{"compound": "gas-phase dissociative electron attachment e⁻ + Ge(NHMe)(NEtMe) → Ge(NHMe) + NEtMe⁻", "method": "r2SCAN-D4//ωB97X-D3(BJ)", "remark": "not checked against measurements", "thermodynamic threshold energy at 0 K [eV]": 2.32}
{"compound": "gas-phase dissociative ionization e⁻ + ZnEt(OH) → ZnEt⁺ + OH + 2 e⁻", "method": "ωB97M-V//ωB97X-D3(BJ)", "remark": "not checked against measurements", "thermodynamic threshold energy at 0 K [eV]": 11.29}
{"compound": "bixbyite In2O3", "space_group": "Ia-3", "system": "S on O's site, neutral", "method": "HSE06", "S–In distance (4th nearest In atom) [Å]": 2.48, "bond-stretching force constant k between S and its 4th closest In atom [eV/Å²]": 6.4}
{"compound": "amorphous phase of In-Ga-Zn-O with 1:1:2 cation stoichiometry", "system": "In atom (neighbours O at 2.09, 2.09, 2.28 and 2.34 Å; nearest metal Zn at 3.00 Å; 1.6 Å from the defect) with the most spin in its sphere at an O vacancy holding one H (charge 0; as H on metal; the missing O was bonded to 1 In and 2 Zn; nearest metals In at 1.6 Å, Zn at 2.2 Å, Zn at 2.4 Å, Zn at 3.1 Å and Ga at 3.4 Å)", "method": "LAK on r2SCAN geometries", "remark": "not checked against measurements; a learned potential made the glass; it may ionize in a larger cell; the isotropic part lacks core polarization; this form is never the stable one in HSE06", "Fermi contact term for ¹¹⁵In [MHz]": 3378, "smallest-magnitude principal value of the ¹¹⁵In hyperfine tensor [MHz]": 3297, "¹¹⁵In A-tensor principal value (middle by absolute value) [MHz]": 3304, "¹¹⁵In HFCC (largest-magnitude principal component) [MHz]": 3533}
{"compound": "silicon (100)-(2×1) surface in which every dimer carries one OH group and one hydrogen atom (OH always on the same side of the row)", "system": "reaction O-H* + MoO2Cl2 → O-MoOCl2(OH)*, 1.18 nm² cell, gas at 10 Pa", "method": "transition-state theory on optB88-vdW//r2SCAN+rVV10", "remark": "r2SCAN+rVV10 missed its lab check on sticking probabilities; a higher saddle may lie on the way; an unconfirmed saddle; from a constrained structure, not a true saddle; with estimated vibrations", "log10 of the rate constant from the adsorbed state in s⁻¹ at 250 °C": 3.1}
{"compound": "the reaction WO2Br2* → WO2Br* + Br* on W(110)", "method": "rev-vdW-DF2", "remark": "this method puts whole depositions too far uphill; a bond is so stretched that an adsorbate may be little more than its pieces", "ΔrE for separately adsorbed species [eV]": -0.23}
{"compound": "alpha-quartz SiO2", "system": "Cu(i), net spin 0 μB at charge +1 and 1 μB at charge 0", "method": "r²SCAN", "remark": "one charge is never the lowest (negative U); one vibration describes it poorly; from an extrapolated curve; such values missed their lab check", "S (q = 0, from the q = +1 geometry)": 85}
{"compound": "gaseous Zn(OSiMe3)2", "method": "PBE0-D3(BJ)", "molecular dipole [D]": 0.96, "E_HOMO [eV]": -7.66, "calculated HOMO-LUMO energy gap [eV]": 6.70, "zero point energy [kJ mol⁻¹]": 604.1, "absolute entropy at 298 K (standard state) [J/(mol K)]": 610, "harmonic ν̃ of the most intense IR band [cm^-1]": 994}
{"compound": "the gas-phase reaction La(OAc)3 → La(OAc)2 + OAc", "method": "a collision-limit estimate on r2SCAN-D4//PBE0-D3(BJ)", "remark": "not checked against measurements; the functionals disagree widely", "upper bound on log10(k∞/s⁻¹) at 200 °C": -40.5, "upper bound on log10(k∞/s⁻¹) at 300 °C": -30.1, "upper bound on log10(k∞/s⁻¹) at 400 °C": -22.7}
{"compound": "Pt(111)/w-AlN(0001)/Pt(111) capacitor in short circuit", "system": "16 cation planes thick, fcc Pt strained to fit the film, abrupt single-domain model, planes counted from the interface that the polarization points away from", "method": "r2SCAN+rVV10", "remark": "not checked against measurements; an electrode reconstructed", "average Bader charge of the cations in cation plane 1 [e]": 2.40, "average Bader charge of the cations in cation plane 2 [e]": 2.40, "average Bader charge of the cations in cation plane 3 [e]": 2.40, "average Bader charge of the cations in cation plane 4 [e]": 2.40, "average Bader charge of the cations in cation plane 5 [e]": 2.40, "average Bader charge of the cations in cation plane 6 [e]": 2.40}
{"compound": "the gas-phase reaction Lu(OEt)3 → Lu(OH)(OEt)2 + C2H4", "method": "ωB97M(2)//PBE0-D3(BJ)", "remark": "not checked against measurements", "298 K reaction enthalpy [kJ mol⁻¹]": 59.0}
{"compound": "disordered RuO2 layer on Ru(0001), with 3.8 OH per nm² (a model of ruthenium's native oxide)", "system": "reaction aniline → NHPh* + H* (by N-H scission), 1.57 nm² cell, gas at 10 Pa", "method": "transition-state theory on r2SCAN+rVV10", "remark": "this method missed its lab check on sticking probabilities; one patch of a glass that a learned potential made; the product can fall back, so it assumes a further step that takes 1 s; with estimated vibrations", "log10 of the net rate per site in s⁻¹ at 150 °C, ignoring competing reactions": -10.1, "log10 of the net rate per site in s⁻¹ at 250 °C, ignoring competing reactions": -8.0, "log10 of the net rate per site in s⁻¹ at 350 °C, ignoring competing reactions": -6.7, "log10 of the net rate per site in s⁻¹ at 450 °C, ignoring competing reactions": -7.2}